4H-SiC, H interstitial neighboring Si-site P, 4H polytype, charge +1, spin 1/2, on the hexagonal site of Si, about C3v symmetry, nucleus: H with 1 C at 1.09 Å and 1 P at 1.75 Å, part of the defect, 1.75 Å from the atom with the most spin
functional: HSE06
remark: this charge is never the stable one
¹H A-tensor principal component of least magnitude: 15.0 MHz
¹H A-tensor principal component of second-largest magnitude: -26.7 MHz
¹H A-tensor principal component of greatest magnitude: -26.7 MHz

wurtzite AlN in P63mc, no. 186, H interstitial, charge 0, spin 1/2, about C3v symmetry, nucleus: H with 3 Al at 1.97 Å and 3 N at 2.10 to 2.11 Å, part of the defect and with the most spin
functional: HSE06
remark: this charge is never the stable one
¹H A-tensor principal component of least magnitude: 1156 MHz
¹H A-tensor principal component of second-largest magnitude: 1156 MHz
¹H A-tensor principal component of greatest magnitude: 1156 MHz

HfSiO4 in I41/amd, no. 141, H interstitial neighboring the H interstitial, charge -1, spin 1/2, about C2 symmetry, nucleus: H with 1 H at 1.24 Å and 1 Si at 1.58 Å, part of the defect and with the most spin, mean of 2 alike
functional: HSE06
remark: this charge is never the stable one
¹H A-tensor principal component of least magnitude: 547 MHz
¹H A-tensor principal component of second-largest magnitude: 551 MHz
¹H A-tensor principal component of greatest magnitude: 574 MHz

monoclinic HfO2 in P21/c, interstitial F next to interstitial H, charge +1, spin 1/2, about C1 symmetry, nucleus: H with 1 O at 0.97 Å and 1 Hf at 2.41 Å, part of the defect, 4.39 Å from the atom with the most spin
functional: HSE06
¹H A-tensor principal component of least magnitude: -0.61 MHz
¹H A-tensor principal component of second-largest magnitude: -0.77 MHz
¹H A-tensor principal component of greatest magnitude: 1.80 MHz

h-BN in P63/mmc, no. 194, H interstitial neighboring the H interstitial, at the measured lattice, charge +1, spin 1/2, about Cs symmetry, nucleus: H with 1 B at 1.34 Å, part of the defect and with the most spin
functional: HSE06
remark: this charge is never the stable one
¹H A-tensor principal component of least magnitude: 726 MHz
¹H A-tensor principal component of second-largest magnitude: 729 MHz
¹H A-tensor principal component of greatest magnitude: 762 MHz

diamond cubic Si, H interstitial neighboring the Fe interstitial, charge +2, spin 3/2, about Cs symmetry, nucleus: H with 2 Si at 1.59 to 1.60 Å, part of the defect, 3.39 Å from the atom with the most spin
functional: HSE06
¹H A-tensor principal component of least magnitude: -2.05 MHz
¹H A-tensor principal component of second-largest magnitude: -2.48 MHz
¹H A-tensor principal component of greatest magnitude: 2.77 MHz

alpha-Al2O3, H interstitial neighboring the H interstitial, charge +1, spin 1/2, about C1 symmetry, nucleus: H with 1 H at 1.14 Å, part of the defect and with the most spin
functional: HSE06
remark: this charge is never the stable one
¹H A-tensor principal component of least magnitude: 1170 MHz
¹H A-tensor principal component of second-largest magnitude: 1181 MHz
¹H A-tensor principal component of greatest magnitude: 1205 MHz

zincblende SiGe, H interstitial neighboring Si-site P, an ordered alloy, charge +1, spin 1/2, about C3v symmetry, nucleus: H with 1 P at 1.50 Å and 1 Ge at 1.85 Å, part of the defect, 1.85 Å from the atom with the most spin
functional: HSE06
remark: this charge is never the stable one; rough, as it's sensitive to the k-mesh
¹H A-tensor principal component of least magnitude: -13.7 MHz
¹H A-tensor principal component of second-largest magnitude: -72.1 MHz
¹H A-tensor principal component of greatest magnitude: -72.1 MHz